First-principles data

HoMg2 (Fd-3m) by GGA-PBEsol -> atomic volume 25.8 Å3/atom
tetragonal Ni-Ag-Sn compound Ni₅Ag₂Sn (I4/mmm) by HSE06 hybrid DFT -> atomic volume 13.2 Å3/atom
monoclinic Ga₂Al₄N₃As₃ (Cm) by PET-OMAD-S (machine-learned potential) (remark: doubtful: this method may have relaxed the cell to another structure than the given one) -> atomic volume 16.5 Å3/atom
monoclinic BaYLiS₃ (barium yttrium lithium sulfide) (P2₁/m) by r2SCAN meta-GGA -> atomic volume 24.8 Å3/atom
ScBr2I (C2/m) by HSE06+D3 -> atomic volume 34.8 Å3/atom
monoclinic MgHg₂STe₂ (Cm), P = 1 GPa by GGA-PBEsol -> atomic volume 29.9 Å3/atom
orthorhombic Hf₃Zr₃Ta₂N₂ (hafnium zirconium tantalum nitride) (Fmmm) by rev-vdW-DF2 -> atomic volume 17.7 Å3/atom
monoclinic Ta₄MoRuC₂N₄ (Cm), biaxial ε_∥ = +0.5%, (001) plane by AM05 -> atomic volume 11.3 Å3/atom
tetragonal Ba₄Bi₂S (barium bismuth sulfide) (I4/mmm) by MACE-MPA-0+D3(BJ) (machine-learned potential) -> atomic volume 44.0 Å3/atom
Ti2Pt3 (Cmcm), +1.6% uniaxial strain along [001] by MEAM (force field) -> atomic volume 15.7 Å3/atom
Sc3AlN4 (P21/m) by r2SCAN meta-GGA -> atomic volume 10.7 Å3/atom
tetragonal Ir₈Li₃ZnGe₄ (iridium lithium zinc germanide) (I4/mmm) by HSE06 hybrid DFT -> atomic volume 13.1 Å3/atom
trigonal CoNi₂InSb (cobalt nickel indium antimonide) (P3m1) by r2SCAN meta-GGA -> atomic volume 15.3 Å3/atom
FeCo5 (Cmmm) by GGA-PBEsol -> atomic volume 10.5 Å3/atom
monoclinic MgZnBiSbN₄ (Pc), biaxial ε_∥ = +1%, (001) plane by GGA-PBEsol -> atomic volume 14.8 Å3/atom
In2SnC (P63/mmc) by HSE06 hybrid DFT -> atomic volume 19.7 Å3/atom